DFT results

HfZr3Bi4 [Pmmn], As substituting for Bi (site 1 of 3), 1 in 16
functional: HSE06
ΔE_sub: -1.3 eV

CrB-type NdPt
functional: MS-B86bl
net magnetization: 1.7 μ_B/atom

Mg2Pb3S3Se2 [R3m], (11-20) surface, 4.0 Å film
functional: GGA-PBEsol
theoretical energy band gap: 2.4 eV

Y2Ir3PdGa4 [C222, orthorhombic], Ru substitutional on Ir (4-fold site), 1 in every 9 substituted
functional: HSE06
ΔE_sub: 0.6 eV

Ti4AlSiC2 [P-6m2]
functional: HSE12
N(E) within ~0.2 eV of EF: 0.266 states/eV per atom

AgCd2AlSe4 [I-42m], (100) surface, 12.0 Å film
functional: r²SCAN+D3(BJ)-ATM
IP: 6.1 eV

PdCuZnAl [F-43m], (110) surface, 8.4 Å film
functional: HSE06
N(E) within ~0.2 eV of EF: 0.280 states/eV per atom

Ta2VMoC2 [P3m1, trigonal], neutral native C interstitial, 24-site supercell, all Δμ = 0 relative to the elemental phases
functional: PET-OMat-S (machine-learned potential)
E_form: -0.1 eV

SnGe6Si [Amm2, orthorhombic], neutral Ge vacancy (site 1 of 4), 32-site supercell, all Δμ = 0 relative to the elemental phases
functional: GGA-PBEsol
E_form: 1.9 eV

Sc4Pt2Ag [R-3m, rhombohedral]
functional: SevenNet-0 (machine-learned potential)
bulk modulus B: 92 GPa

CoPdNi2Si4 [Pm, monoclinic], Pt substitutional on Ni (6-fold site), doped with 25% platinum
functional: GGA-PBEsol
N(E) within ~0.4 eV of EF: 0.285 states/eV per atom

Co3Ga2Al [P4/mmm], (110) surface, 8.0 Å film
functional: HSE06
remark: doubtful: it includes the strain energy of another functional's geometry
γ_surf: 2.0 J m⁻²